First-principles data

Calculations on C₁₂H₁₆N₂OS in P-1, #2 with r2SCAN+rVV10 shifted to the HSE06 gap yield a refractive index at 589 nm (at 35° from c) of 1.73, a refractive index at 589 nm (at 40° from b) of 1.77 and a refractive index at 589 nm (at 50° from b) of 1.85.
Calculations on ScSe₃Si in R-3, #148 with GW (G0W0 from r2SCAN) yield a computed band gap of 2.49 eV.